| compound | symmetry | system | functional | result |
|---|---|---|---|---|
| W2SeTe3 | C2/m | - | rev-vdW-DF2 | unit cell dimension a 28.52 Å; length of lattice vector b 3.476 Å; c 6.016 Å; density 9.423 g cm⁻³; mean nearest-neighbour (NN) spacing 2.644 Å; interaxial angle β in the conventional cell 101.4 degrees |
| HfZrSe3Te | Pm, no. 6 | niobium incorporated on the zirconium sublattice, 1 out of 4 | r²SCAN+D3(BJ) | unit cell dimension a 6.405 Å; length of lattice vector b 3.777 Å; c 6.534 Å; average distance from the dopant site to its 6 nearest neighbors 2.654 Å; volumetric strain based on volume per atom -2.250 % |
| D022 NbAl3 | - | zinc incorporated on the aluminum sublattice (site 2 of 2), 1 out of 27 | DFT-PBEsol | unit cell dimension a 3.816 Å; c 8.590 Å; average distance from the dopant site to its 12 nearest neighbors 2.799 Å; volumetric strain based on volume per atom -0.157 % |
| ordered Zr0.75Hf0.25O2 | Amm2, no. 38 | - | DFT-PBEsol | unit cell dimension a 3.580 Å; length of lattice vector b 7.158 Å; c 10.34 Å |
| TaTi5C4Si2 | P3m1, no. 156 | - | DFT (r2SCAN) | unit cell dimension a 3.077 Å; c 17.76 Å |
| TlIn3SbBi3 | Amm2, no. 38 | - | DFT-PBE | unit cell dimension a 4.967 Å; length of lattice vector b 10.01 Å; c 9.954 Å |
| ordered InSe0.5S0.5 | P3m1, no. 156 | - | PBE+D3(BJ) | unit cell dimension a 3.959 Å; c 32.68 Å; density 5.102 g cm⁻³; mean nearest-neighbour (NN) spacing 2.598 Å; average interlayer distance d 8.170 Å |
| Cu2InGaO4 | Pmma, no. 51 | - | DFT (r2SCAN) | unit cell dimension a 11.49 Å; length of lattice vector b 3.127 Å; c 5.468 Å |
| YSc3In3N7 | R3m | O substituting for N (site 7 of 7), 14.3% O | DFT-PBEsol | unit cell dimension a 3.270 Å; c 57.11 Å; average distance from the dopant site to its 6 nearest neighbors 2.528 Å; volumetric strain based on volume per atom 3.073 % |
| Y2ScAlN4 | R-3m, no. 166 | - | DFT (LDA) | unit cell dimension a 3.225 Å; c 31.23 Å |
| AgAl | R-3m, no. 166 | - | DFT-PBEsol | unit cell dimension a 2.918 Å; c 13.17 Å |
| CoNi3Ge2Si2 | Pm, no. 6 | - | DFT-PBEsol | unit cell dimension a 5.238 Å; length of lattice vector b 3.299 Å; c 5.717 Å; interaxial angle β in the conventional cell 90.03 degrees |